Calculated properties

Q: What does transition-state theory on rev-vdW-DF2//r2SCAN+rVV10 give for the reaction O-H* + MoCl5 → O-MoCl4* + HCl at a full inhibitor layer of phenylphosphonic acid (bound by PhPO3H2 + OH* → PC6H6O3* + H2O; 3.4 per nm²) on amorphous SiO2 with 4.1 OH/nm² (1.45 nm² surface unit cell, gas-phase pressure of 10 Pa) (remark: not checked against measurements; from a constrained structure, not a true saddle; one patch of a glass that a learned potential made; the final products' energy is unknown; the slab has a lower form; with estimated vibrations)?
A: The common logarithm of the net per-site reaction rate in s⁻¹ at 250 °C, competition from other reactions ignored is -38.7, the common logarithm of the net per-site reaction rate in s⁻¹ at 400 °C, competition from other reactions ignored is -30.2 and the common logarithm of the net per-site reaction rate in s⁻¹ at 550 °C, competition from other reactions ignored is -24.8.

Q: What does transition-state theory on rev-vdW-DF2//r2SCAN+rVV10 give for the reaction Ru(EtCp)2 → C14H17Ru* + H* (by C-H scission; Ru(EtCp)2 = bis(ethylcyclopentadienyl)ruthenium) at a full inhibitor layer of CF3COOH (bound by CF3COOH → C2O2F3* + ½ H2; 6.3 per nm²) on clean ruthenium (0001) surface (1.57 nm² surface unit cell, gas-phase pressure of 10 Pa) (remark: not checked against measurements; from a constrained structure, not a true saddle; the final products' energy is unknown; the inhibitors move aside, over an unknown barrier; with estimated vibrations)?
A: The common logarithm of the net per-site reaction rate in s⁻¹ at 150 °C, competition from other reactions ignored is -47.2, the common logarithm of the net per-site reaction rate in s⁻¹ at 250 °C, competition from other reactions ignored is -38.5 and the common logarithm of the net per-site reaction rate in s⁻¹ at 350 °C, competition from other reactions ignored is -32.5.

Q: What does transition-state theory on r2SCAN+rVV10 give for the reaction [C2H2N3]* + Ru(tmm)(CO)3 → [C2H2N3]Ru(tmm)(CO)2* + CO (Ru(tmm)(CO)3 = tricarbonyl(trimethylenemethane)ruthenium) at a full inhibitor layer of 1,2,4-triazole (bound by triazole + NH2* → C2H2N3* + NH3; 3.4 per nm²) on amorphous Si3N4 surface with 4.3 NH2 nm⁻² and 4.3 NH nm⁻² (1.16 nm² surface unit cell, gas-phase pressure of 10 Pa) (remark: not checked against measurements; from a constrained structure, not a true saddle; its edge-sharing tetrahedra may be unusually reactive; one patch of a glass that a learned potential made; the slab has a lower form; with estimated vibrations)?
A: The common logarithm of the net per-site reaction rate in s⁻¹ at 150 °C, competition from other reactions ignored is -17.4.

Q: What does transition-state theory on rev-vdW-DF2//r2SCAN+rVV10 give for the reaction O-H* + MoO2Cl2 → O-MoO2Cl* + HCl at a full inhibitor layer of acetylacetone (enol) (bound by Hacac + OH* → C5H7O2* + H2O; 3.3 per nm²) on amorphous HfO2 with 6.7 OH/nm² (1.19 nm² surface unit cell, gas-phase pressure of 10 Pa) (remark: not checked against measurements; from a constrained structure, not a true saddle; one patch of a glass that a learned potential made; with estimated vibrations)?
A: The common logarithm of the net per-site reaction rate in s⁻¹ at 250 °C, competition from other reactions ignored is -5.5, the common logarithm of the net per-site reaction rate in s⁻¹ at 400 °C, competition from other reactions ignored is -4.5 and the common logarithm of the net per-site reaction rate in s⁻¹ at 550 °C, competition from other reactions ignored is -3.8.

Task: estimate the transition-state theory on optB88-vdW//r2SCAN+rVV10 result for the reaction Hf(NMe2)4 → C8H23HfN4* + H* (by C-H scission; Hf(NMe2)4 = tetrakis(dimethylamido)hafnium) at a full inhibitor layer of thiophene (bound by thiophene → C4H4S*; 2.7 per nm²), less one molecule per cell, on bare W(110) (1.48 nm² cell, gas at 10 Pa) (remark: not checked against measurements; assumes that the H is carried off; with estimated vibrations).
Answer: common logarithm of the net per-site reaction rate in s⁻¹ at 150 °C, competition from other reactions ignored -0.2, common logarithm of the net per-site reaction rate in s⁻¹ at 250 °C, competition from other reactions ignored -1.4 and common logarithm of the net per-site reaction rate in s⁻¹ at 350 °C, competition from other reactions ignored -2.3